Computed values

GeSi3O8 [C2/m] / DFT-PBEsol / hole mass (harmonic mean over directions): 1.276 m_e
pyrite-type magnesium ditelluride, biaxial ε∥ = +3%, (111) plane / DFT-r2SCAN (remark: doubtful) / hole mass (harmonic mean over directions): 0.593 m_e
CdZnS2 [P3m1], +1% biaxial strain in the (0001) plane, other dimensions held / DFT (LDA) / hole mass (harmonic mean over directions): 0.383 m_e / energy relative to the unstrained cell: 1.824 meV/atom / mean in-plane stress, positive in tension: 1.575 GPa
tetragonal Ruddlesden-Popper Sr3Hf2O7 [I4/mmm], at 3 GPa / DFT-PBEsol / hole mass (harmonic mean over directions): 1.336 m_e
LiBiTi2O6 [R3], (0001) in-plane biaxial strain of +2%, no out-of-plane cell relaxation / DFT-PBE / hole mass (harmonic mean over directions): 2.562 m_e
PbSrTi2O6 [P4mm], uniaxially strained by +3% along [110], zero transverse strain / WC / hole mass (harmonic mean over directions): 1.520 m_e / energy relative to the unstrained cell: 10.52 meV/atom / uniaxial stress, positive in tension: 9.031 GPa
YSc2GaN4 [Cm], under 16 GPa pressure / GLLB-SC / hole mass (harmonic mean over directions): 0.599 m_e
ScGe2SbS5 [P3m1] / DFT (LDA) / hole mass (harmonic mean over directions): 1.353 m_e
AlB4N5 [Cm] / rev-vdW-DF2 (remark: doubtful) / hole mass (harmonic mean over directions): 1.092 m_e
BaSrHf2O6 [Pmm2] / DFT-r2SCAN (remark: doubtful) / hole mass (harmonic mean over directions): 1.303 m_e
antifluorite Li2Te [Fm-3m] / DFT-PBE / hole mass (harmonic mean over directions): 0.472 m_e / shear modulus (Hill average): 18.59 GPa / Young's modulus (Hill average): 45.09 GPa / elastic constant C11: 46.92 GPa / elastic constant C12: 15.77 GPa
Hf2Zr3O10 [I4/mmm], (001) in-plane biaxial strain of +2%, no out-of-plane cell relaxation / DFT-PBEsol / hole mass (harmonic mean over directions): 0.700 m_e / energy relative to the unstrained cell: 16.57 meV/atom / mean in-plane stress, positive in tension: 12.37 GPa
Sr2HfSnO6 [Fm-3m] / r2SCAN+rVV10 / hole mass (harmonic mean over directions): 1.202 m_e
WMoS2Se2 [P-6m2] / optB88-vdW (remark: doubtful) / hole mass (harmonic mean over directions): 0.680 m_e
Ge2SSe, nanosheet, ε_biax = +2.4% in plane / revTPSS / hole mass (harmonic mean over directions): 0.492 m_e
Al2B3N5 [C2] / DFT-PBEsol / hole mass (harmonic mean over directions): 0.641 m_e